| crystal | system | functional | mean d_Si-O to the surface prior to the kick [angstrom] | QTAIM charge of the kicked Si atom prior to the kick [e] | mean Bader charge on the bonded O neighbors before the kick [e] |
|---|---|---|---|---|---|
| α-cristobalite SiO2(101) with 4.9 single silanols per nm², then modified (OH replaced by Cl: 1.2 per nm²) | recoil ejection of Si from the surface, kick along the outward normal to the Si atom, which has 4 Si-O bonds to the surface and lies 2.77 Å below the highest atom, 1.63 nm² cell at 0 K | r²SCAN | 1.62 | 3.24 | -1.62 |